An O_i (q = 0) center in Ti3Sr2BaO9 [P4/mmm, tetragonal] (supercell size: 30 atoms) was studied in DFT-r2SCAN (remark: doubtful: the cell's symmetry or starting geometry may have kept it from a lower structure), where its largest shift of a host atom equals 0.470 Å.
Within DFT-r2SCAN, a H_i (q = 0) center in Zr2Hf3N5 [R-3m, rhombohedral] (supercell size: 30 atoms) is found to have a largest shift of a host atom of 0.165 Å.